At the PBEsol0 level, KCrSbAsS7 (space group P1) shows a magnetic moment per atom of 0.27 μ_B/atom.
At the GGA-PBEsol level, AlBP$_2$ (space group P$\bar{4}$m2) (remark: doubtful) shows a static ε$_r$ of 11.4.
According to GGA-PBEsol, InGaAlP$_3$ (space group Cm) has a separation of the closest pair of atoms of 2.353 Å.
At the PBE+D3(BJ) level, the (010) surface of Mg3Zn2O5 (space group Immm) (8.6 Å film) shows an electron affinity of 2.82 eV.
At the r2SCAN meta-GGA level, fluorine substituting for oxygen (4-fold site) in HfTiZr$_2$O$_8$ (space group Fmm2) (1/16 substitution) shows a theoretical largest spacing between adjacent energy levels near the Fermi level of 3.358 eV and a theoretical ε(lowest unoccupied) − ε(highest occupied) of 0.368 eV.
According to vdW-DF-cx, the Ga$_4$As$_3$Sb (010) surface (space group Cm) (10.2 Å slab) has a theoretical bandgap energy of 1.11 eV. As measured, GaAs0.75Sb0.25 (alloy, F-43m) has a band gap of 1.08 eV (film, 300 K, photoemission).
At the DFT-LDA level, the Ta$_2$Si (101) surface (space group I4/mcm) (9.7 Å slab) shows a surface energy per unit area of 2.97 J/m^2.
At the GGA-PBE level, InGaNAs (space group P3m1) shows a near-Fermi-level density of states (DOS, window half-width ≈ 0.4 eV) of 0.289 states/eV per atom.
According to GGA-PBE, PbSi2Ge3 (space group P3m1) (under +0.75% of biaxial strain in the (0001) plane ({111} on the underlying cubic axes)) has a unit-cell parameter a of 4.157 Å and a c of 10.29 Å.
According to PBE+D4, the neutral silver self-interstitial in K$_2$Ag$_2$SeTe (space group P4mm) (relative to the pure elements, supercell of 24 atoms) (remark: doubtful: it includes the strain energy of another functional's geometry) has an E$_{form}$ of 2.02 eV.
According to vdW-DF, the alpha-quartz SiO$_2$ (0001) surface (9.2 Å slab) has an ionisation energy of 8.61 eV. In experiments on SiO2 (amorphous), the ionisation energy is 9.4 eV.
According to DFT-LDA, Sn$_4$SiGe$_3$ (space group Pm) has a near-Fermi-level density of states (DOS, window half-width ≈ 0.4 eV) of 0.056 states/eV per atom.
According to optB86b-vdW, the InAlP$_2$ (100) surface (space group P$\bar{4}$m2) (18.0 Å slab) has an electron affinity of 4.33 eV.
At the r2SCAN meta-GGA level, the (100) surface of CoNi2Si6 (space group Immm) (5.7 Å film) (remark: doubtful: it includes the strain energy of another functional's geometry) shows a surface energy per unit area of 1.74 J/m^2.
At the GGA-PBEsol level, a two-dimensional crystal of NbSnPtS$_6$ shows a unit-cell parameter a of 3.488 Å, a unit-cell parameter b of 17.99 Å, an average nearest-neighbour interatomic distance of 2.418 Å, a vertical distance between the top and bottom atoms of 3.086 Å and an average bond length from S to its 3 closest atoms of 2.481 Å.
According to r2SCAN meta-GGA, SnGe$_3$ (space group Cm) has a near-Fermi-level density of states (DOS, window half-width ≈ 0.4 eV) of 0.069 states/eV per atom.
At the GGA-PBEsol level, Ta$_2$Nb$_3$VN$_6$ (space group P3) shows a near-Fermi-level density of states (DOS, window half-width ≈ 0.4 eV) of 0.213 states/eV per atom and an E$_{mix}$ (ref. Ta$_5$VN$_6$ and Nb$_5$VN$_6$, both P$\bar{6}$) of 4.927 meV/atom.
At the r2SCAN meta-GGA level, the (001) surface of Pt2Mo-type VNi2 (space group Immm) (7.5 Å film) shows a work function Φ of 4.94 eV.
According to GGA-PBEsol, a neutral In-on-Al antisite (site 3 of 3) in InGa2Al3As2P4 (space group P1) (36-atom cell) has a theoretical largest spacing between adjacent energy levels near the Fermi level of 1.292 eV and a theoretical ε(lowest unoccupied) − ε(highest occupied) of 1.292 eV.
According to optB88-vdW, the beta-PtI$_2$ (010) surface (12.8 Å slab) has a surface energy per unit area of 0.52 J/m^2.
At the MACE-MPA-0 (machine-learned potential) level, the neutral oxygen vacancy (next to 2 Al) in InGa$_2$AlO$_6$ (space group Cm) (relative to the pure elements, supercell of 30 atoms) shows an E$_{form}$ of 5.90 eV.
According to DFT-LDA, the CuAl$_3$ (111) surface (space group Pm$\bar{3}$m) (6.7 Å slab) (remark: doubtful) has a near-Fermi-level density of states (DOS, window half-width ≈ 0.2 eV) of 0.406 states/eV per atom.
At the DFT-LDA level, AlInSb$_2$ (space group P$\bar{4}$m2) shows a crystal density of 5.226 g/cc, an average nearest-neighbour interatomic distance of 2.682 Å, an average bond length from In to its 4 closest atoms of 2.766 Å and an average bond length from Al to its 4 closest atoms of 2.654 Å.
At the HSEsol level, the (11-20) surface of Sn2GeSeTe2 (space group P3m1) (8.5 Å film) shows a theoretical min. direct gap of 1.300 eV.
According to HSE06@PBE, a (11-20) film of MgZnSe2 (about 10 Å thick, with Te for the outermost Se) has a theoretical bandgap energy of 3.15 eV.
According to GGA-PBEsol, the ZrNbCN (11$\bar{2}$0) surface (space group R3m) (6.4 Å slab) has a work function Φ of 3.48 eV.
According to r2SCAN meta-GGA, Ca$_4$Cl$_5$F$_3$ (space group P$\bar{4}$3m) (remark: doubtful) has a m$_h$* (harmonic average over directions) of 1.018 m0.
According to SevenNet-0 (machine-learned potential), In$_4$GaAs$_5$ (space group Imm2) has a bulk modulus B$_0$ of 43 GPa.
According to PBE+D3(BJ), the ZnPbNP (11$\bar{2}$0) surface (space group P3m1) (3.8 Å slab) (remark: doubtful: it includes the strain energy of another functional's geometry) has a surface energy per unit area of 0.76 J/m^2.
According to r2SCAN meta-GGA, a two-dimensional crystal of MoAsF (space group R3m) (1-layer-thick film) (remark: doubtful) has an electron affinity of 4.61 eV.
At the r2SCAN meta-GGA level, cadmium substituting for gallium in SrGaAl$_2$As (space group P3m1) (1/6 substitution) (remark: doubtful: two programs disagree under PBEsol) shows a mean dopant-site bond length (CN = 4) of 2.607 Å.
According to GGA-PBEsol, the Ga$_3$AsSb$_2$ (11$\bar{2}$0) surface (space group P3m1) (4.2 Å slab) has a theoretical min. direct gap of 1.376 eV.